DFT results

With r²SCAN, we obtain for Li4AgH3 (space group R-3m) (wavelength: 633, thickness: 10) a polarization contrast in reflectance at 633 nm of 59 points. With GGA-PBEsol, we obtain for copper monosulfide (CuS) (space group P-6m2, no. 187) (wavelength: 633, thickness: 200) a polarization contrast in reflectance at 633 nm of 23 points. With GGA-PBEsol, we obtain for SrCaPt (space group F-43m) (wavelength: 633, thickness: 10) a polarization contrast in reflectance at 633 nm of 0 points, a volume-normalized absorption cross-section of a small spherical particle in water, averaged over λ = 400–700 nm of 37.9 μm² per μm³, a volume-normalized absorption cross-section of a small spherical particle in water, averaged over λ = 700–1350 nm of 5.1 μm² per μm³ and an average interband ε2 from 800 to 2500 nm of 29.1.